{"formula": "CrNi₇", "sg": "P6̄m2", "xc": "MS-B86bl", "density of states N(E) averaged over approximately E_F ± 0.4 eV [states/eV per atom]": 1.338, "DOS spin polarization near E_F [%]": -22.82, "highest spin magnetic moment among all atomic sites [Bohr magnetons]": 2.382}
{"formula": "Ga₄N₂AsSb", "sg": "P4̄m2", "case": "substitutional phosphorus on the antimony site (PSb), sublattice concentration 1/4", "xc": "DFT (LDA)", "remark": "doubtful", "density of states N(E) averaged over approximately E_F ± 0.4 eV [states/eV per atom]": 0.154}
{"formula": "cubic perovskite SrFeO₃", "sg": "Pm3̄m", "case": "substitutional germanium on the iron site (GeFe), 25% Ge doping", "xc": "DFT (r2SCAN)", "density of states N(E) averaged over approximately E_F ± 0.4 eV [states/eV per atom]": 0.111, "total magnetic moment per cell [Bohr magnetons]": 12, "highest spin magnetic moment among all atomic sites [Bohr magnetons]": 3.360}
{"formula": "LaTa2N4", "sg": "Cmcm", "case": "Hf substituting for La, 1 in 6", "xc": "r²SCAN+SOC", "density of states N(E) averaged over approximately E_F ± 0.4 eV [states/eV per atom]": 0.175}
{"formula": "Zr₄AuGaN₂", "sg": "P6̄m2", "xc": "HSE12", "density of states N(E) averaged over approximately E_F ± 0.4 eV [states/eV per atom]": 0.294}
{"formula": "Sr₄CdCuP₂As₂", "sg": "Cm", "xc": "BEEF-vdW", "density of states N(E) averaged over approximately E_F ± 0.4 eV [states/eV per atom]": 0.394}
{"formula": "ordered Hf₀.₅Ti₂.₅VN₂", "sg": "Pm", "case": "neutral nitrogen self-interstitial (Nᵢ), 36-atom supercell", "xc": "SCAN+rVV10", "density of states N(E) averaged over approximately E_F ± 0.4 eV [states/eV per atom]": 0.516}
{"formula": "Ti₄P₃", "sg": "I4̄3d", "xc": "DFT-PBEsol", "density of states N(E) averaged over approximately E_F ± 0.4 eV [states/eV per atom]": 0.686}
{"formula": "ordered Zr₀.₅Ti₀.₅Ge₀.₅Si₁.₅", "sg": "C222₁", "xc": "HSEsol", "density of states N(E) averaged over approximately E_F ± 0.4 eV [states/eV per atom]": 0.301}
{"formula": "Y₅Ag₂In", "sg": "I4/mcm", "case": "neutral yttrium vacancy (VY) (14-fold site), 32-atom supercell", "xc": "hybrid DFT (HSE06)", "density of states N(E) averaged over approximately E_F ± 0.4 eV [states/eV per atom]": 0.933}
{"formula": "VMo₂NbS₈", "sg": "Cm", "case": "neutral molybdenum vacancy (Vac_{Mo}) (site 2 of 2), 24-atom supercell", "xc": "rVV10", "remark": "doubtful: the cell, or its vacuum, may be too small for this result", "density of states N(E) averaged over approximately E_F ± 0.4 eV [states/eV per atom]": 0.431}
{"formula": "Ti₃NbMn₄", "sg": "Pmmm", "xc": "DFT (r2SCAN)", "density of states N(E) averaged over approximately E_F ± 0.4 eV [states/eV per atom]": 1.043}
{"formula": "ordered NbWS₃.₅Te₀.₅", "sg": "P3m1", "xc": "SCAN+rVV10", "density of states N(E) averaged over approximately E_F ± 0.4 eV [states/eV per atom]": 0.427}
{"formula": "GdFe₂", "sg": "Fd3̄m", "case": "neutral iron-on-gadolinium antisite defect (FeGd), 24-atom supercell", "xc": "DFT (r2SCAN)", "density of states N(E) averaged over approximately E_F ± 0.4 eV [states/eV per atom]": 0.803, "DOS spin polarization near E_F [%]": -56.56, "total magnetic moment per cell [Bohr magnetons]": 85.43, "highest spin magnetic moment among all atomic sites [Bohr magnetons]": 6.510}
{"formula": "Hf₄FePt", "sg": "P4/mcc", "case": "substitutional nickel on the iron site (NiFe), sublattice concentration 1/4", "xc": "DFT-PBEsol", "density of states N(E) averaged over approximately E_F ± 0.4 eV [states/eV per atom]": 1.117}
{"formula": "Sc4Pt3Ag", "sg": "R-3m", "case": "neutral H interstitial, 32-atom cell", "xc": "DFT (r2SCAN)", "density of states N(E) averaged over approximately E_F ± 0.4 eV [states/eV per atom]": 0.608}